Task: estimate the r2SCAN result for the rubidium tantalum fluoride Rb2TaF7 [Pmmn, orthorhombic].
Answer: total magnetic moment per atom 0.00 μ_B/atom